Simulation summary

When orthorhombic Mn₂Ni₅Pt (Cmmm, orthorhombic) (-1% uniaxial strain along [100]) is calculated with PBEsol, the DOS within ~0.2 eV of EF is 1.045 states/eV per atom, the spin polarization near EF is 11.29 %, the largest single-site spin moment (m_max) is 3.158 μB, the strain-induced change in total energy is 0.621 meV/atom and the applied uniaxial stress (σ > 0 for tension) is -1.649 GPa. We ran PBE on Cu2Te (F-43m) and found that its DOS within ~0.2 eV of EF is 0.259 states/eV per atom and its ⟨vF⟩ is 4.688 10⁵ m/s. When tetragonal BiNa₂SbSc (P4/nmm, tetragonal) is calculated with PBEsol, the DOS within ~0.2 eV of EF is 0.811 states/eV per atom. We ran PBEsol on IrSi (Pm-3m) and found that its DOS within ~0.2 eV of EF is 1.135 states/eV per atom.